trigonal Nb2C (space group P-3m1) by DFT-PBE => lattice parameter a 3.135 Å, length of lattice vector c 4.986 Å [experimental value: a = 3.128, c = 4.974 Å (Mo2C type, pseudohexagonal)]